Computed values

When FeCo3Pt2 (P4/mmm, tetragonal) is calculated with DFT-r2SCAN, the calculated band gap is 0.00 eV.

When KLiNb2O4 (R-3m, rhombohedral) is calculated with DFT-r2SCAN, the volume is 11.1 Å³/atom.

We ran DFT-r2SCAN on Hf5Zr6N15 (C2/m, monoclinic) and found that its volume is 13.5 Å³/atom.

We ran r²SCAN+U on LiFeSb2O7 (C2221, orthorhombic) and found that its shear modulus is 115 GPa and its Young's modulus is 288 GPa.

We ran DFT-r2SCAN on ZrGeSi (I41/amd, tetragonal) and found that its volume is 17.5 Å³/atom.

When the (100) ErScNi surface (Pm, monoclinic) (spin polarization neglected) is calculated with DFT-r2SCAN, the surface energy is 1.33 J/m2.

We ran DFT-r2SCAN on the (110) TlCaN surface (P4/nmm, tetragonal) and found that its work function is 3.42 eV.

When Mg4ON2 (R3m) is calculated with r²SCAN+rVV10, the bulk modulus is 119 GPa.

When the (11-26) LiNiF6 surface (R-3, rhombohedral) is calculated with r²SCAN+U+rVV10, the work function is 9.13 eV.

When AuTiRuO6 (P2/m, monoclinic) is calculated with DFT-r2SCAN, the energy of formation is -1.42 eV/atom.

We ran r²SCAN+rVV10, against HSE06's band edges on Sb_Te in ZnBe2Te3 (P61, hexagonal) and found that its defect's acceptor level, above the valence-band top is 0.62 eV, its defect's deepest level, from the nearer band edge is 0.62 eV, its peak energy of the acceptor's emission is 1.95 eV and its defect's classical barrier to capture is 4.48 eV.

We ran DFT-r2SCAN on the (0001) surface of HfZn (R-3m) and found that its surface energy is 1.80 J/m2.